| Crystal | Symmetry | Method | Result |
|---|---|---|---|
| BaCaSrFeO6 | I-4 | PBEsol | max. atomic spin moment ms 2.251 μ_B |
| Ca2MgAsSb | Cmc21 | GW (G0W0@HSE06) | theoretical E_gap 1.96 eV |